Calculated properties

La2Pd3Ga4Sn (space group P-4m2, tetragonal)
functional: DFT (r2SCAN)
absorptive part of the interband relative permittivity at 0.5 eV: 62
absorptive part of the interband relative permittivity at 0.75 eV: 46
absorptive part of the interband relative permittivity at 1 eV: 29
absorptive part of the interband relative permittivity at 1.25 eV: 23
absorptive part of the interband relative permittivity at 1.5 eV: 18
absorptive part of the interband relative permittivity at 2 eV: 19